First-principles data

We ran r²SCAN+rVV10 on the etch step (*O)2SiF2 + CF3(g) → (*O)SiF2(CF3) + *O• (CF3• breaking the Si-O back bond, from the Si side) on α-quartz SiO2 (0001), 9.7 F/nm² (1.44 nm² surface cell) and found that its QTAIM charge of the reacting O atom in the transition state is -0.99 e, its QTAIM charge of the reacting Si atom in the transition state is 3.27 e and its QTAIM charge of the reacting C atom in the transition state is 1.27 e.
When Hf on Al's site next to Si on Al's site in alpha-Al2O3 (R-3c) (charge +1, spin 1/2, about C3 symmetry, nucleus: Hf with 6 O at 2.04 to 2.07 Å, part of the defect, 2.7 Å from the atom with the most spin) is calculated with r²SCAN on HSE06 geometries (remark: this charge is never the stable one; the isotropic part lacks core polarization), the ¹⁷⁷Hf Fermi contact hyperfine interaction is -5.01 MHz and the axial part (A∥ − A_iso)/2 of the ¹⁷⁷Hf hyperfine tensor is 3.98 MHz.
When a pair made of a zirconium atom occupying a hafnium lattice site and a strontium atom occupying a hafnium lattice site in baddeleyite-type HfO2 (charge -1, spin 1/2, about C1 symmetry, nucleus: O with 1 O at 2.09 Å and 4 Hf at 2.18 to 2.42 Å, 2.09 Å from the atom with the most spin) is calculated with DD-PBE0 on HSE06 geometries, the isotropic hyperfine parameter a for ¹⁷O is -78.4 MHz, the ¹⁷O dipolar hyperfine coupling T (A∥ = a_iso + 2T) is -65.8 MHz, the nuclear quadrupole coupling constant of ¹⁷O is -6.22 MHz and the net unpaired spin inside the atomic Voronoi polyhedron is 0.402 electrons.